Simulation summary

Calculations on the first transition state in the aqueous cleavage of the Si-O bond of Si(OH)F2-OH by water (helped by H3PO4) (3 further explicit waters, etchant at 1 mol/L, associative path; at this point: Si-O forms) with B3LYP-D4/C-PCM yield a Si-O distance (bond to the leaving group) of 1.625 Å, a magnitude of the imaginary frequency of 142 cm-1, a Si-O distance (forming bond) of 2.223 Å and an angle between the forming bond and the bond to the leaving group of 87 degrees.
With B3LYP-D4/C-PCM, we obtain for the first transition state in the aqueous cleavage of the Si-O bond of Si(OH)3-OSi(CH3)3 (a cluster model of a silylated oxide or low-k film) by H3PO4 (3 further explicit waters, etchant at 1 mol/L, associative path; at this point: Si-O forms) a Si-O distance (bond to the leaving group) of 1.621 Å, a magnitude of the imaginary frequency of 122 cm-1, a Si-O distance (forming bond) of 2.210 Å and an angle between the forming bond and the bond to the leaving group of 85 degrees.